First-principles data

At the LAK on r²SCAN geometries level, an O atom (neighbours Ga at 1.86 Å (which has 4 O), Ga at 1.99 Å (5 O), Zn at 2.04 Å (4 O), Zn at 2.47 Å (4 O); 2.45 Å from the defect) at an O vacancy holding one H (charge +1; as H on metal; the missing O was bonded to 1 Ga and 3 Zn; nearest metals Ga at 1.8 Å, Zn at 2.1 Å, Zn at 2.3 Å, Zn at 2.8 Å and Zn at 2.9 Å) in amorphous InGaZnO4 (cooled at 270 K/ps) (remark: such values missed their lab check; a learned potential made the glass) shows a ¹⁷O quadrupolar coupling constant C_Q of -2.98 MHz and a η (EFG) of 0.82.